DFT results

Task: estimate the r2SCAN+rVV10 result for KGaSb4 (Pnma).
Answer: valence-band separation E_v1 − E_v2 0.02 eV

Task: estimate the r2SCAN meta-GGA result for Ba4SrAu4 (C2/m).
Answer: 5p-projected electron count per Ba site in the occupied bands 6.0, E_F-referenced center of mass of the occupied Ba 5p partial DOS -14.41 eV, 5d-projected electron count per Au site in the occupied bands 9.9 and E_F-referenced center of mass of the occupied Au 5d partial DOS -4.77 eV

Task: estimate the r2SCAN meta-GGA result for NaBa3RuO6 (R-3c).
Answer: effective mass of holes in the a–b plane 15 m_e and hole effective mass along c 19 m_e

Task: estimate the r2SCAN meta-GGA result for RbTcO3 (P-1).
Answer: V_zz at the Rb nucleus 3.85 ×10²¹ V/m², Rb quadrupolar asymmetry parameter η_Q 0.05, magnitude of C_Q(Rb) 12.4 MHz, highest Rb NQR frequency 6.22 MHz, V_zz at the Tc nucleus 7.99 ×10²¹ V/m² and Tc quadrupolar asymmetry parameter η_Q 0.90

Q: What does r2SCAN+rVV10 give for Na3AgNp2Te6 (C2/m)?
A: The VBM-referenced center of mass of the occupied Te 5s partial DOS is -10.24 eV, the 5p-projected electron count per Te site in the occupied bands is 4.6 and the VBM-referenced center of mass of the occupied Te 5p partial DOS is -1.80 eV.

Q: What does r2SCAN meta-GGA give for Sc2Au4ZnIn (R-3m)?
A: The perceptual lightness L* is 78, the a* is 4, the color parameter b* is 10 and the C* is 11.

Q: What does HSE06 hybrid DFT give for BaGaAlO4 (C2)?
A: The calculated band gap E_g is 5.35 eV.

Task: estimate the r2SCAN meta-GGA result for Sr3Ag2Sn4 (C2/m).
Answer: interband contribution to ε_2 at 0.5 eV 18, interband contribution to ε_2 at 0.75 eV 23, interband contribution to ε_2 at 1 eV 14, interband contribution to ε_2 at 1.25 eV 12, interband contribution to ε_2 at 1.5 eV 15 and interband contribution to ε_2 at 2 eV 15

Q: What does r2SCAN meta-GGA give for ScRuAl3 (Pm-3m)?
A: The 3d-projected electron count per Sc site in the occupied bands is 2.0, the E_F-referenced center of mass of the occupied Sc 3d partial DOS is -2.27 eV, the 4d-projected electron count per Ru site in the occupied bands is 7.6, the E_F-referenced center of mass of the occupied Ru 4d partial DOS is -2.55 eV, the 3p-projected electron count per Al site in the occupied bands is 2.2 and the E_F-referenced center of mass of the occupied Al 3p partial DOS is -3.42 eV.

Q: What does r2SCAN+U give for Sr2FeOsO6 (Fm-3m)?
A: The V_zz at the Sr nucleus is 0.35 ×10²¹ V/m², the Sr quadrupolar asymmetry parameter η_Q is 0.00, the magnitude of C_Q(Sr) is 2.55 MHz, the highest Sr NQR frequency is 0.425 MHz, the V_zz at the Fe nucleus is 1.43 ×10²¹ V/m² and the Fe quadrupolar asymmetry parameter η_Q is 0.00.

Q: What does r2SCAN meta-GGA give for Ca4Bi2O9 (P-3c1)?
A: The valence-band separation E_v1 − E_v2 is 0.00 eV.

Task: estimate the r2SCAN meta-GGA result for Ir6CuGa5 (Cmmm).
Answer: bulk modulus 250 GPa

Q: What does r2SCAN+U give for Sr3TiVO7 (I4mm)?
A: The total magnetic moment per atom is 0.00 Bohr magnetons per atom.

Task: estimate the r2SCAN+rVV10 shifted to the HSE06 gap result for C4H7N2O3PZn (P2_12_12_1).
Answer: n(0) 1.66, high-frequency dielectric constant 2.75, n at 589 nm 1.68, long-wavelength Δn 0.118, optical birefringence at 589 nm 0.127 and Abbe number (ν_d) 44

Task: estimate the r2SCAN meta-GGA result for Ti3Te (I-4).
Answer: V_zz at the Te nucleus 8.10 ×10²¹ V/m² and Te quadrupolar asymmetry parameter η_Q 0.50

Task: estimate the r2SCAN+rVV10 result for CrH16C8O2Br2 (P-1).
Answer: effective electron mass at 19° to the c direction 7.3 m_e and electron mass in a direction 18° away from the perpendicular to the b–c plane 11 m_e

Task: estimate the r2SCAN+rVV10 result for C12H11BrO2 (P2_1).
Answer: average Bader charge of C 0.14 e, average Bader charge of H 0.07 e, average Bader charge of O -1.17 e and average Bader charge of Br -0.09 e

Task: estimate the r2SCAN meta-GGA result for Ca2Pd2Ge3 (Cmcm).
Answer: shear elastic modulus 48.3 GPa, tensile modulus 122 GPa, Poisson coefficient 0.27, mass density 6.18 g cm⁻³, inverse volume compressibility 86.0 GPa and universal anisotropy index A^U 0.23

Task: estimate the r2SCAN meta-GGA result for ScTiCuGa (F-43m).
Answer: R(450 nm) 43 %, R(550 nm) 39 %, R(633 nm) 45 % and R(650 nm) 47 %

Task: estimate the HSE06 hybrid DFT result for BaSrPBr (R3m).
Answer: calculated lowest direct bandgap 2.10 eV and calculated band gap with SOC 2.04 eV

Task: estimate the r2SCAN meta-GGA result for V2GaN (R-3m).
Answer: average Bader volume per V atom 9.8 Å^3, average Bader volume per Ga atom 18.4 Å^3 and average Bader volume per N atom 9.8 Å^3

Task: estimate the r2SCAN meta-GGA result for Nd3Ga (Pm-3m).
Answer: average Bader volume per Nd atom 26.5 Å^3 and average Bader volume per Ga atom 34.5 Å^3

Q: What does r2SCAN meta-GGA give for Au5Bi4 (I4/mmm)?
A: The 5d-projected electron count per Au site in the occupied bands is 9.7, the E_F-referenced center of mass of the occupied Au 5d partial DOS is -4.50 eV, the 6s-projected electron count per Bi site in the occupied bands is 1.9, the E_F-referenced center of mass of the occupied Bi 6s partial DOS is -11.04 eV, the 6p-projected electron count per Bi site in the occupied bands is 3.2 and the E_F-referenced center of mass of the occupied Bi 6p partial DOS is -3.43 eV.

Task: estimate the r2SCAN+U result for delafossite AgNiO2 (R-3m).
Answer: average Bader charge of Ag 0.56 e, average Bader charge of Ni 1.43 e and average Bader charge of O -1.00 e